Computed values

* short-circuited Ir(110)/Hf0.5Zr0.5O2(001)/Ir(110) capacitor with a monoclinic (P21/c) film, 8 cation planes thick, ordered alloy, clamped to the polar phase's lattice, twofold axis a along the polar phase's long axis, fcc Ir strained to fit the film, abrupt single-domain model: r²SCAN+rVV10 (remark: not checked against measurements) energy relative to the same capacitor with a polar film -18 meV per formula unit, part of the energy relative to the polar capacitor that comes from the two interfaces and the field 0.15 J/m²